rVV10 predicts that IrSnSe4 (C2/m, no. 12) ((100)-plane biaxial strain: +1.6%) (remark: without LO-TO splitting) has a highest zone-center phonon frequency of 196 cm⁻¹.
HSE06 predicts that ordered Ge2.5Sn1.5C3 (Cm, no. 8) has a formation energy of 0.8 eV per atom.
r²SCAN gives MoNAs (C2/m, no. 12) a density of states within about 0.2 eV of the Fermi level of 0.412 states/eV per atom.
LAK gives CaZn4Se4Te (Imm2, no. 44) a calculated band gap of 1.8 eV.
r²SCAN gives ZnPtH6 (R-3) a formation energy of 0.1 eV per atom.
PBEsol gives NaLi2Zr3Rh3Sn3 (Imm2, no. 44) (under an applied pressure of 12 GPa) a calculated band gap of 1.5 eV.
LDA gives CaAgSCl (R3m) (remark: doubtful) a hole mass (harmonic mean over directions) of 0.611 m_e.
HSE06 gives In2Ga2AsP3 (R3m, no. 160) a volume of 24 Å³ per atom.